Crystal & Space group & Method & Remark & Energy of mixing from Pt4Ag and Pt4Au in the R-3m structure [meV/atom] \\
\hline
monoclinic AuAgPt$_{8}$ & #10 & optB88-vdW & doubtful: it includes the strain energy of another functional's geometry & -6.290 \\